Simulation summary

formula & symmetry & case & theory & remark & result \\
\hline
ordered Hf$_{0.5}$Zr$_{0.5}$O$_{2}$ & Pc & interstitial manganese (Mn$_\text{i}$) diffusion, an ordered alloy, path: the lowest for long-range travel along one line, charge 0 & PBEsol & a change of spin could lower the barrier; a rival form or path lies close; not checked against measurements & migration volume (positive if pressure raises the barrier) 4.3 Å3 \\
Cu (copper) & - & interstitial helium (He$_\text{i}$) diffusion, path: the lowest for long-range travel & PBEsol & this method missed its lab check & migration volume (positive if pressure raises the barrier) -0.2 Å3; strain derivative of the migration barrier for biaxial strain in the (111) plane (tensile positive), minimum over orientations -30 meV/%; rate of change of the diffusion barrier with equibiaxial tensile strain in the (111) plane, highest value over orientations 13 meV/%; strain sensitivity of the diffusion (migration) barrier, ∂E$_{m}$/∂ε, uniaxial stress along [100], tension positive 0 meV/% \\
monoclinic zirconium oxide & - & interstitial copper (Cu$_\text{i}$) diffusion, path: the lowest for long-range travel, charge +2 & PBEsol & a rival form or path lies close; not checked against measurements & migration volume (positive if pressure raises the barrier) 4.2 Å3 \\
bixbyite indium sesquioxide & Ia$\bar{3}$ & interstitial nitrogen (N$_\text{i}$) diffusion, path: the lowest for long-range travel, charge +3 & HSE06 & a rival form or path lies close; not checked against measurements & migration volume (positive if pressure raises the barrier) -3.2 Å3; strain derivative of the migration barrier for biaxial strain in the (001) plane (tensile positive), minimum over orientations 14 meV/%; rate of change of the diffusion barrier with equibiaxial tensile strain in the (001) plane, highest value over orientations 48 meV/%; minimum strain derivative of the migration barrier over orientations, uniaxial stress along [110] (tensile strain positive) -42 meV/%; max. dE_m/dε over orientations (uniaxial stress ∥ [110], tensile ε > 0) 75 meV/% \\
zinc-blende Si$_{0.5}$Ge$_{0.5}$ & - & interstitial chromium (Cr$_\text{i}$) diffusion, an ordered alloy, path: the lowest for long-range travel, charge +1 & HSE06 & a rival form or path lies close; not checked against measurements & migration volume (positive if pressure raises the barrier) 5.0 Å3; slope of migration energy vs. tensile biaxial strain in the (001) plane -35 meV/%; minimum strain derivative of the migration barrier over orientations, uniaxial stress along [110] (tensile strain positive) -32 meV/%; max. dE_m/dε over orientations (uniaxial stress ∥ [110], tensile ε > 0) -2 meV/% \\
Ge (germanium) & - & interstitial indium (In$_\text{i}$) diffusion, path: the lowest for long-range travel, charge +1 & HSE06 & a rival form or path lies close; the same calculation in r2SCAN missed its lab check & migration volume (positive if pressure raises the barrier) 6.2 Å3; strain derivative of the migration barrier for biaxial strain in the (001) plane (tensile positive), minimum over orientations -39 meV/%; rate of change of the diffusion barrier with equibiaxial tensile strain in the (001) plane, highest value over orientations -31 meV/%; minimum strain derivative of the migration barrier over orientations, uniaxial stress along [110] (tensile strain positive) -63 meV/%; max. dE_m/dε over orientations (uniaxial stress ∥ [110], tensile ε > 0) 24 meV/% \\
o-hafnium dioxide & Pca2$_{1}$ & migration of the N$_\text{O}$–Va$_\text{O}$ pair, path: the lowest for long-range travel along one line, charge -1 & r2SCAN & a change of spin could lower the barrier; a rival form or path lies close; not checked against measurements & migration volume (positive if pressure raises the barrier) 2.7 Å3; slope of migration energy vs. tensile biaxial strain in the (001) plane 40 meV/%; strain sensitivity of the diffusion (migration) barrier, ∂E$_{m}$/∂ε, uniaxial stress along [100], tension positive 22 meV/% \\
α-aluminium oxide & R$\bar{3}$c & migration of the N$_\text{O}$–Va$_\text{O}$ pair, path: the lowest for long-range travel, charge +1 & r2SCAN & a rival form or path lies close; not checked against measurements & migration volume (positive if pressure raises the barrier) 6.1 Å3; slope of migration energy vs. tensile biaxial strain in the (001) plane -263 meV/%; minimum strain derivative of the migration barrier over orientations, uniaxial stress along [100] (tensile strain positive) -116 meV/%; max. dE_m/dε over orientations (uniaxial stress ∥ [100], tensile ε > 0) -49 meV/% \\